DFT results

## NiYMg2, slab model of the (001) surface, about 12 Å thick, orientation given in the ordered crystal's axes, with zinc in place of the outermost magnesium
r²SCAN results
density of electronic states g(E) within roughly 0.2 eV on either side of the Fermi level: 0.546 states/eV per atom

## KTlAu2Te2 (P-3m1), neutral Tl vacancy, 24-atom cell
mBEEF results
density of electronic states g(E) within roughly 0.4 eV on either side of the Fermi level: 0.118 states/eV per atom